We ran DFT-r2SCAN on Ca3MgCdO5 [Cm, No. 8] and found that its vertical energy spacing from the valence band edge to the next band below is 0.42 eV, its minimum splitting between the top two valence bands near the VBM is 0.25 eV and its splitting between the spin-up and spin-down valence band maxima is 0.00 eV.

When Ni8Cu3Ga4Sn2Ge2 [R-3m, No. 166] is calculated with DFT-r2SCAN, the bulk modulus is 143 GPa.